Calculated properties

| Compound | Case | Theory | Remark | Result |
|---|---|---|---|---|
| SiO2(101) (α-cristobalite, single SiOH: 4.9 nm⁻²) | C atom (in C3H7AlO; bonded to 3 H and C; one of 2 alike) of the adsorbed product of the step O-AlMe(OiPr)* + H → O-Al(OiPr)* + CH4 (earlier: AlMe2(OiPr) monomer binds at O-H and loses Me as CH4), surface coverage 0.61 nm⁻² | PBEsol ΔSCF on r2SCAN+rVV10 geometries | its lab check passed, but had no case like this; the product may have lower forms | C 1s XPS binding energy referred to the vacuum level of the surface before adsorption and calibrated to a single measured peak 289.93 eV |
| Mo(110), with half a layer of O in threefold hollows (2×1) | C atom (bonded to H and 2 C, and to 2 Mo of the surface) of intact adsorbed MgCp2, coverage 0.89 per nm² | RPBE ΔSCF on r2SCAN+rVV10 geometries | its lab check passed, but had no case like this; partly dissociated, with a bond stretched by over 18% | binding energy E_b of the carbon 1s level with respect to the Fermi energy after calibration to one experimental line 284.12 eV |
| O(2×2)/Ru(0001) surface with hcp-site O at 1/4 ML coverage | C atom (bonded to H, 2 C and Hf; one of 10 alike) of intact adsorbed HfCp2Cl2, surface coverage 0.99 nm⁻² | RPBE ΔSCF on r2SCAN+rVV10 geometries | its lab check passed, but had no case like this | binding energy E_b of the carbon 1s level with respect to the Fermi energy after calibration to one experimental line 284.38 eV |
| hydroxylated (-111) surface of monoclinic HfO2 with 2.3 terminal and 2.3 bridging OH groups per nm² | C atom (in C8H13HfO; bonded to 3 C and Hf) of the adsorbed product of the step O-H* + Hf(MeCp)2Me(OMe) → O-Hf(MeCp)Me(OMe)* + MeCpH, surface coverage 0.76 nm⁻² | PBEsol ΔSCF on r2SCAN+rVV10 geometries | its lab check passed, but had no case like this; the product may have lower forms | C 1s XPS binding energy referred to the vacuum level of the surface before adsorption and calibrated to a single measured peak 289.89 eV |
| Si(100)-(2×1), with one Cl on each dimer atom | C atom (in CH3; bonded to 3 H, and to Si of the surface) of reacted AlMe2Cl (split into CH3AlCl2 (with Cl from the slab, with no bond to the surface) and CH3 (on Si)), coverage 0.85 per nm² | HSE06 ΔSCF on r2SCAN+rVV10 geometries | its lab check passed, but had no case like this; other products may be lower | C 1s XPS binding energy referred to the vacuum level of the surface before adsorption and calibrated to a single measured peak 289.50 eV |
| a-Al2O3 (7.2 F/nm²) | C atom (bonded to 2 O and C) of intact adsorbed acetic acid, surface coverage 0.90 nm⁻² | r2SCAN ΔSCF on r2SCAN+rVV10 geometries | its lab check passed, but had no case like this; one small patch, and a learned potential made the glass; the surface is metastable, as it has a lower form; less sure, as electrons probably drifted into a level that the hole pulls down | C 1s XPS binding energy referred to the vacuum level of the surface before adsorption and calibrated to a single measured peak 296.70 eV |